Simulation summary

a-Ga-Zn-O (cation ratio Ga:Zn = 1:5), O atom (bonded to 1 Ga and 3 Zn at 1.86 to 2.09 Å), pristine, quenched model 4 by LAK on r2SCAN geometries (remark: such values missed their lab check; a learned potential made the glass) → ¹⁷O quadrupolar coupling constant C_Q -0.89 MHz